Simulation summary

I-42d CuInS2 (103)/I-42m Cu2HgGeS4 (103) / r²SCAN+rVV10 / ideal work of separation (W_sep): 1.44 J/m² / shortest nearest-neighbour distance across the interface: 2.27 Å / interfacial dipole: 0.351 eV
MoSSe on PtTeS / r²SCAN+rVV10 with HSE06 band edges (remark: this method failed a lab check: barrier for holes) / E_v(bottom layer) - E_v(top layer): -0.739 eV
Si3N4/GaN stack / dielectric-dependent PBE0 (remark: a learned potential made the glass) / calculated E_g of the dielectric: 4.66 eV
Al0.5Si0.5N1.17/GaN stack / dielectric-dependent PBE0 (remark: a learned potential made the glass) / calculated E_g of the dielectric: 4.26 eV
P6/mmm ScB2 (10-11)/Pm-3m TbMg (110) / r²SCAN+rVV10 / ideal work of separation (W_sep): 2.44 J/m² / shortest nearest-neighbour distance across the interface: 2.39 Å / contact potential difference (CPD): 0.147 eV
P21/m Ta2Se3 (10-1)/Amm2 BaTiO3 (010) / r²SCAN+rVV10 / shortest nearest-neighbour distance across the interface: 1.92 Å / interfacial dipole: 0.934 eV
P42/nmc Zn3P2 (001)/P-43m Cu3NbS4 (100) / r²SCAN+rVV10 / shortest nearest-neighbour distance across the interface: 2.24 Å
InGaAs2 (110) covered by IrO2 / r2SCAN meta-GGA / interfacial energy: -1.50 J/m²
Fm-3m PbS (110) on top of R-3m SrZrN2 (10-14) / r²SCAN+rVV10 with HSE06 band edges / E_v(film) - E_v(substrate): 0.181 eV / E_c(film) - E_c(substrate): -0.523 eV
P-43m Cu3NbSe4 (110) on top of Fm-3m Li2S (110) / r²SCAN+rVV10 with HSE06 band edges / E_v(film) - E_v(substrate): 1.19 eV / E_c(film) - E_c(substrate): -0.983 eV
TiW on amorphous HfO2 / r2SCAN meta-GGA (remark: a learned potential made the glass) / work function of the separated electrode: 3.53 eV / unrelaxed work of separation: 3.86 J/m²
orthorhombic Cd4Te3Se (Pmm2) / r²SCAN+rVV10 / bulk modulus B_0: 45 GPa
R-3m Ca2PI (10-11) on top of I-42d CuInS2 (110) / r²SCAN+rVV10 with HSE06 band edges / E_v(film) - E_v(substrate): 0.0623 eV / E_c(film) - E_c(substrate): 1.20 eV
Fm-3m Pd (100)/Pm-3m LaAlO3 (110), lattice match 3 / r²SCAN+rVV10 with HSE06 band edges (remark: this method failed a lab check: a barrier's change between two metals on one substrate) / n-type Schottky barrier: 1.99 eV / p-type Schottky barrier: 2.88 eV
I4/mcm Ta2B (001)/Pnma LaYO3 (100) / r²SCAN+rVV10 with HSE06 band edges (remark: this method failed a lab check: a barrier's change between two metals on one substrate) / n-type Schottky barrier: 2.20 eV / p-type Schottky barrier: 4.15 eV
R-3 NaBiO3 (0001) on top of P63/mmc GaS (0001) / r²SCAN+rVV10 with HSE06 band edges / E_v(film) - E_v(substrate): -0.914 eV / E_c(film) - E_c(substrate): -0.557 eV